DFT results

We ran rev-vdW-DF2 on the Si/Ir(111) penetration TS (1.7 Si/nm², most stable surface site ↔ most stable subsurface site at 2.15–4.3 Å depth) (remark: the saddle leads to a state with a displaced host atom) and found that its lower frequency of the two Si modes orthogonal to the reaction coordinate in a rigid host is 483 1/cm and its higher frequency of the two Si modes orthogonal to the reaction coordinate in a rigid host is 529 1/cm.